Task: estimate the DFT-PBEsol result for the band of the rock of SiH2 bonded to Cl and Ge (one mode per cell) at the reacting site before the step SiH2Cl* → SiH* + HCl(g) (at two bonded surface atoms (Ge-SiH2Cl and Ge-H)) on otherwise hydrogen-covered silicon (110) face (1.3 nm² surface cell) (remark: not checked against measurements; rough, from few k-points).
Answer: IR intensity per cell summed over both in-plane directions 0.6 km/mol

Task: estimate the DFT-PBEsol result for the band of the N-H stretch of weakly hydrogen-bonded NH bonded to two Si (one mode per cell) at the reacting site after the step N-MoF5* + N2H4 → N-MoF4(NHNH2)* + HF (earlier: MoF6 binds at N-H and loses F as HF; one surface proton had also moved) on (0001)-oriented β-Si3N4 with 6.0 NH2 and 6.0 NH surface species per nm² (1.5 nm² surface cell) (remark: not checked against measurements; the product may have lower forms).
Answer: infrared intensity I⊥ (per cell, field perpendicular to the surface plane) 10 km/mol

Task: estimate the rev-vdW-DF2 result for the band of the O-H stretch of weakly hydrogen-bonded OH bonded to Hf (the lower in wavenumber of 2 such; one mode per cell) at the reacting site after the step O-H* + HfI4 → O-HfI3* + HI on hydroxylated monoclinic HfO2(-111), with 2.3 terminal OH and 2.3 bridging OH per nm² (1.3 nm² cell) (remark: not checked against measurements; the product may have lower forms).
Answer: infrared intensity I⊥ (per cell, field perpendicular to the surface plane) 28 km/mol

Task: estimate the DFT-PBEsol result for the band of the Ru-C stretch of CH bonded to two C and Ru (one mode per cell) at the reacting site after the step O-H* + RuCp2 → O-Ru(C5H5)* + CpH on alpha-cristobalite SiO2 (101) surface carrying 4.9 × 10¹⁴ single silanols/cm² (1.6 nm² surface cell) (remark: not checked against measurements; the product may have lower forms; less sure, as it couples to atoms that were held).
Answer: infrared intensity I⊥ (per cell, field perpendicular to the surface plane) 0.2 km/mol

Q: What does rev-vdW-DF2 give for the band of the bend of OH bonded to two Ta (the higher in wavenumber of 2 such; one mode per cell) on amorphous Ta2O5 with 4.7 OH/nm² (1.3 nm² surface cell) (remark: not checked against measurements; one small patch, and a learned potential made the glass)?
A: The infrared intensity I⊥ (per cell, field perpendicular to the surface plane) is 6.4 km/mol.

Q: What does r2SCAN+rVV10 give for the band of the Ge-Si stretch of SiH3 bonded to Ge (one mode per cell) at the reacting site after the step SiH4(g) → SiH3* + H* (at two bonded surface atoms (bare Ge and bare Ge)) on otherwise H-covered Ge(110) (1.4 nm² cell) (remark: not checked against measurements; this method's intensities are noisy on Si and Ge, and weak ones by twofold or more; the product may have lower forms)?
A: The infrared intensity I⊥ (per cell, field perpendicular to the surface plane) is 0.0 km/mol.

Q: What does rev-vdW-DF2 give for the band of the Si-O stretch of O bonded to Al and Si (mixed with the Al-O stretch of O bonded to Al and Si; one mode per cell) at the reacting site after the step O-H* + SiMe3(NMe2) → O-SiMe3* + HNMe2 on amorphous Al2O3 with 7.2 OH/nm² (1.1 nm² surface cell) (remark: not checked against measurements; one small patch, and a learned potential made the glass; the product may have lower forms)?
A: The infrared intensity I⊥ (per cell, field perpendicular to the surface plane) is 160 km/mol.